First-principles data

| Formula | Symmetry | Case | Functional | Remark | Result |
|---|---|---|---|---|---|
| CaSrPCl | P3m1, No. 156 | - | LDA (VWN) | - | computed lowest direct bandgap 1.838 eV |
| Ti3C2N | I4/mmm | - | DFT (PBEsol) | without LO-TO splitting | highest Γ-point phonon frequency 654 cm⁻¹ |
| Al6CuBa | P4/mmm, No. 123 | - | DFT (r2SCAN) | - | heat of formation -0.2 eV per atom |
| Al2RuPt | Fm-3m, No. 225 | - | GAM | - | heat of formation -0.8 eV per atom |
| PdCs2ClBr3 | Amm2, No. 38 | - | DFT (PBEsol) | - | cell volume per atom 39 Å3/atom |
| Al3Ga3TeSe2S3 | P31m, No. 157 | ε_biax = -1% in the (0001) plane | PET-OMat-S+D3(BJ) (machine-learned potential) | - | cell volume per atom 23 Å3/atom |
| AlB2-type yttrium disilicide | - | ε_[1-100] = +2.4%, uniaxial | AM05 | - | D(E) averaged from about 0.2 eV below to about 0.2 eV above EF 0.537 states/eV per atom; average Fermi velocity 6.948 10⁵ m/s |
| PdPtFe2 | P4/mmm, No. 123 | - | DFT (r2SCAN) | - | cell parameter a 3.857 Å; unit cell dimension c 3.710 Å; ρ 12.43 g cm⁻³; average nearest-neighbor distance 2.676 Å; shortest center-to-vertex distance in the Fe coordination polyhedron 2.676 Å; longest Fe bond length in the first coordination shell 2.727 Å |
| Al2CuTi | Imm2, No. 44 | at the lattice parameters of CoCuAl2 | HSEsol | - | lowest optical phonon frequency at Γ (imaginary shown as negative) 208.8 cm⁻¹ |
| Mo3Nb | P4/mmm, No. 123 | - | DFT (PBEsol) | - | B0 256 GPa |
| ordered KLiS0.5Se0.5 | P4mm, No. 99 | - | DFT (PBEsol) | - | cell parameter a 4.358 Å; unit cell dimension c 7.050 Å; ρ 2.519 g cm⁻³; average nearest-neighbor distance 2.770 Å |
| hexagonal perovskite Ta4Ba5O15 | - | ε_[1-100] = -1.6%, uniaxial | DFT (r2SCAN) | - | computed lowest direct bandgap 3.669 eV |
| lithium hexafluoroarsenate | Fm-3m, No. 225 | - | hybrid DFT (HSE06) | - | computed band gap 8.2 eV |
| Pb2MgS2Se | I4/mmm, No. 139 | under 2 GPa pressure | PET-OMAD-S (machine-learned potential) | - | cell volume per atom 23 Å3/atom |
| Mg3CaSb2N6 | P1, No. 1 | - | DFT (PBEsol) | - | B0 112 GPa |
| ordered Sn0.5Si0.5O2 | I-4, No. 82 | - | rSCAN | - | cell volume per atom 18 Å3/atom |